DFT results

Crystal, Functional, Remark, Result
"WS2:Nb ([Nb] = 10^19 cm⁻³, growth temperature 900 °C, anion share 0)", VASP (PBEsol), -, log10 of the hole concentration in cm⁻³ 18.40; supersaturation Δμ -0.615 eV
"4H-SiC, doped with 10^18.7 cm⁻³ Al, grown at 1500 °C with anion share 1", HSE06 defect energies in mass action, -, log10 of the hole concentration in cm⁻³ 17.57; common logarithm of the compensating charge per cubic centimetre 13.65; supersaturation Δμ -0.382 eV
CuI–CuBr alloy (20% CuBr) doped with Se to 10^16.5 cm⁻³ and grown at 350 °C at anion share 0.55, VASP (PBEsol with hybrid band edges), -, log10 of the hole concentration in cm⁻³ 18.51; common logarithm of the compensating charge per cubic centimetre 18.6; log₁₀(solubility/cm⁻³) 17.91; supersaturation Δμ -0.0883 eV
"GaAs, doped with 10^16.91 cm⁻³ Be, grown at 670 °C with anion share 0.1", VASP (PBEsol with hybrid band edges), -, log10 of the hole concentration in cm⁻³ 16.89; log₁₀(solubility/cm⁻³) 19.07; supersaturation Δμ -0.811 eV
"GaSe:Cd ([Cd] = 10^16.55 cm⁻³, growth temperature 740 °C, anion share 1)", HSE06 defect energies in mass action, -, log10 of the hole concentration in cm⁻³ 15.52; common logarithm of the compensating charge per cubic centimetre 13.58; supersaturation Δμ -0.0530 eV
"AlAs with 45% GaAs, doped with 10^19.55 cm⁻³ Be, grown at 700 °C with anion share 0.7", VASP (PBEsol with hybrid band edges), -, log10 of the hole concentration in cm⁻³ 19.13; common logarithm of the compensating charge per cubic centimetre 18.9; log₁₀(solubility/cm⁻³) 19.62; supersaturation Δμ -0.00966 eV
Si grown at 1200 °C and doped with Al to 10^18.15 cm⁻³, our DFT code (r2SCAN), -, log10 of the hole concentration in cm⁻³ 18.07; log₁₀(solubility/cm⁻³) 19.92; supersaturation Δμ -0.652 eV
"solid solution of 20 mol% MoSe2 in WSe2, Nb-doped at a level of 10^19.5 cm⁻³, grown under hydrogen (10^−4 bar, 1100 °C, anion share 0.75) and thermally annealed at 550 °C", VASP (PBEsol with hybrid band edges), -, log10 of the hole concentration in cm⁻³ 18.62; acceptor level EA 0.141 eV; supersaturation Δμ -0.841 eV
"ZnTe:Li ([Li] = 10^17.5 cm⁻³, growth temperature 450 °C, anion share 1)", VASP (PBEsol), -, log10 of the hole concentration in cm⁻³ 17.87; acceptor level EA 0.0447 eV; log₁₀(solubility/cm⁻³) 19.87; supersaturation Δμ -0.590 eV
"SnS:Na ([Na] = 10^18.4 cm⁻³, growth temperature 350 °C, anion share 1)", VASP (PBEsol), -, log10 of the hole concentration in cm⁻³ 19.20; log₁₀(solubility/cm⁻³) 20.21; supersaturation Δμ -0.396 eV
GaAs–GaP alloy (20% GaP) doped with Zn to 10^16.7 cm⁻³ and grown at 1000 °C at anion share 0.4, VASP (PBEsol with hybrid band edges), -, log10 of the hole concentration in cm⁻³ 16.69; supersaturation Δμ -1.46 eV
ZnTe doped with copper (10^20.6 cm⁻³) and chlorine (10^16 cm⁻³) at a growth temperature of 1000 °C and an anion share of 1, HSE (33% exact exchange) defect energies in mass action, -, log10 of the hole concentration in cm⁻³ 20.26
4H polytype of SiC containing 10^16.7 Al atoms/cm³ and 10^20 Sn atoms/cm³ as dopants after growth at 1900 °C in a 10^−1 bar hydrogen ambient with anion share 1, VASP (PBEsol), "hydrogen from H2 or its compound with the anion, whichever gives it the lower chemical potential", log10 of the hole concentration in cm⁻³ 16.51; common logarithm of the compensating charge per cubic centimetre 13.93; supersaturation Δμ 1.26 eV
Ge grown at 900 °C and doped with Ga to 10^18 cm⁻³, VASP (PBEsol), -, log10 of the hole concentration in cm⁻³ 18.82; supersaturation Δμ -1.29 eV
"GaAs:Zn ([Zn] = 10^17.2 cm⁻³, growth temperature 900 °C, anion share 0.3)", VASP (PBEsol with hybrid band edges), -, log10 of the hole concentration in cm⁻³ 17.17; log₁₀(solubility/cm⁻³) 19.82; supersaturation Δμ -1.20 eV
"WSe2:Nb ([Nb] = 10^20.1 cm⁻³, growth temperature 1100 °C, anion share 0.8)", our DFT code (r2SCAN), -, log10 of the hole concentration in cm⁻³ 20.10; acceptor level EA 0.0823 eV; log₁₀(solubility/cm⁻³) 21.03; supersaturation Δμ -0.576 eV
"BAs:Be ([Be] = 10^18.87 cm⁻³, growth temperature 900 °C, anion share 0.33)", VASP (PBEsol with hybrid band edges), -, log10 of the hole concentration in cm⁻³ 18.87; acceptor level EA 0.0474 eV; supersaturation Δμ -0.166 eV
"CuInS2, doped with 10^20.7 cm⁻³ Li, grown at 950 °C with anion share 1 and copper share 1 and 10^−2 bar of hydrogen, annealed at 400 °C", our DFT code (r2SCAN), "hydrogen from H2 or its compound with the anion, whichever gives it the lower chemical potential", log10 of the hole concentration in cm⁻³ 21.04; common logarithm of the compensating charge per cubic centimetre 17.94; supersaturation Δμ -0.570 eV
"SnSe:Na ([Na] = 10^20.03 cm⁻³, growth temperature 400 °C, anion share 1)", our DFT code (r2SCAN), -, log10 of the hole concentration in cm⁻³ 20.05; common logarithm of the compensating charge per cubic centimetre 14.24; log₁₀(solubility/cm⁻³) 20.18; supersaturation Δμ -0.0532 eV
gallium-doped Si–25% Ge alloy grown at 900 °C with a dopant concentration of 10^19.3 cm⁻³, "HSE (25% exact exchange in Si, 33% in Ge) defect energies with mass action", -, log10 of the hole concentration in cm⁻³ 19.30; log₁₀(solubility/cm⁻³) 19.91; supersaturation Δμ -0.288 eV
"InP, doped with 10^15.4 cm⁻³ Mg, grown at 600 °C with anion share 0.7", VASP (PBEsol with hybrid band edges), -, log10 of the hole concentration in cm⁻³ 15.40; acceptor level EA 0.0331 eV; common logarithm of the compensating charge per cubic centimetre 12.7; supersaturation Δμ -0.514 eV
4H-SiC grown at T = 2200 °C with anion share 1 and doped with Al to 10^20.2 cm^-3, VASP (PBEsol), -, log10 of the hole concentration in cm⁻³ 19.77; acceptor level EA 0.160 eV; log₁₀(solubility/cm⁻³) 20.70; supersaturation Δμ -0.512 eV
"CuI:S ([S] = 10^16 cm⁻³, growth temperature 350 °C, anion share 0.69)", VASP (PBEsol with hybrid band edges), -, log10 of the hole concentration in cm⁻³ 19.05; acceptor level EA 0.327 eV; log₁₀(solubility/cm⁻³) 18.19; supersaturation Δμ -0.138 eV
"GaAs grown in a hydrogen ambient (10^−4 bar, 1000 °C, anion share 0.4) with Mg at a doping level of 10^18.1 cm⁻³ and given a post-growth anneal at 600 °C", our DFT code (r2SCAN), -, log10 of the hole concentration in cm⁻³ 18.07; common logarithm of the compensating charge per cubic centimetre 12.66; supersaturation Δμ -0.740 eV